Simulation summary

(1̄11) facet of monoclinic HfO₂ bearing 2.3 terminal and 2.3 bridging hydroxyl (OH) groups per square nanometer, bis(ethylcyclopentadienyl)ruthenium adsorbed, slab cell with a surface area of 1.31 nm²
functional: transition-state theory on r²SCAN+rVV10
remark: not checked against measurements
Arrhenius parameter E_a of molecular desorption at 250 °C: 1.04 eV
lg(A/s⁻¹) for desorption of the undissociated molecule, T = 250 °C: 17.8
log10 of the molecular desorption rate constant in s⁻¹ at 150 °C: 5.4
log10 of the molecular desorption rate constant in s⁻¹ at 250 °C: 7.8
log10 of the molecular desorption rate constant in s⁻¹ at 350 °C: 9.4
log10 of the molecular desorption rate constant in s⁻¹ at 450 °C: 10.5